Computed values

We ran LDA on monoclinic (P21/c) Hf0.5Zr0.5O2 with Ce on 6.25% of the cation sites (clamped to the polar phase's (001) plane at +1% biaxial strain, in its own lowest orientation, one quasi-random Hf15Zr15Ce2O64 cell) (remark: not checked against measurements) and found that its energy relative to the polar Pca21 film is -30.2 meV per formula unit. When antipolar orthorhombic Pbca HfO2 with a strontium cation fraction of 3.12% and a compensating oxygen-vacancy concentration of 1.56% of O sites (on a (111) polar-phase template at -1% epitaxial strain, in its own energetically favored orientation, one Hf31SrO63 quasirandom configuration) is calculated with r2SCAN (remark: not checked against measurements), the energy relative to the polar Pca21 film is -20.1 meV per formula unit. When tetragonal P42/nmc ZrO2 with Gd substituting 6.25% of the cation sites and charge-compensating vacancies on 1.56% of the O sites (on a (001) polar-phase template at 0% epitaxial strain, in its own energetically favored orientation, one Zr30Gd2O63 quasirandom configuration) is calculated with LDA (remark: the same calculation in r2SCAN+rVV10 missed its lab check), the energy relative to the polar Pca21 film is -6.9 meV per formula unit. When the P21/c monoclinic phase of HfO2 with Si dopants occupying 6.25% of cation sites (on a (001) polar-phase template at +1% epitaxial strain, in its own energetically favored orientation, one Hf30Si2O64 quasirandom configuration) is calculated with PBEsol (remark: not checked against measurements; the polar phase is strongly distorted), the energy relative to the polar Pca21 film is -56.2 meV per formula unit.